Calculated properties

| crystal | space group | case | method | remark | true interstitial energy above the ground-state configuration on a host lattice site [eV] |
|---|---|---|---|---|---|
| columbium carbide (NbC) | Fm-3m | sodium interstitial migration | optB86b-vdW on r²SCAN geometries | not checked against measurements | 0.66 |